Simulation summary

Within r2SCAN+rVV10, BaPtBi in Imma, orthorhombic is found to have a states at the Fermi level of 0.41 per eV per atom.